DFT results

* free-standing HfO₂ slab (parent phase: polar orthorhombic Pca21, orientation: (011), cation layers: 8), polar axis ∥ c, 1 O removed and 1 NH put in instead at each surface of a 37 Å² cell: HSE06 on r2SCAN+rVV10 geometries (remark: not checked against measurements; includes the effect of the field from its faces' net charge; it may have no barrier to the lower form; only metastable) area-normalized excess energy ΔE/2A (average of both faces, relative to the crystal and free NH₃ and H₂O at 0 K) 2.143 J m⁻², E_form referenced to monoclinic P21/c bulk and free molecular NH₃ and H₂O at 0 K 693.5 meV per cation
* free-standing Hf₀.₅Zr₀.₅O₂ slab (parent phase: polar orthorhombic Pca21, orientation: (101), cation layers: 6), P ∥ c, alternating Hf/Zr planes, unpassivated: HSE06 on r2SCAN+rVV10 geometries (remark: not checked against measurements; includes the effect of the field from its faces' net charge) slab energy in excess of the bulk crystal divided by the total area of both surfaces 1.702 J m⁻², ΔE vs. bulk monoclinic (P21/c) 718.2 meV per cation
* a free-standing (011) film of 8 cation layers cut from polar orthorhombic (Pca21) ZrO2, polar axis c, at +1.5% biaxial strain, bare, faces named by its polarization as cut: LDA on r2SCAN+rVV10 geometries (remark: not checked against measurements; the film left that phase as it relaxed, and what it became depends on the search) (E_slab − N·E_bulk)/(2A), with E_bulk at the same strain as the slab 1.442 J m⁻², total energy minus that of the strain-free bulk P21/c structure 517.4 meV per cation, vacuum level difference between the polar faces (positive minus negative) 0.01 eV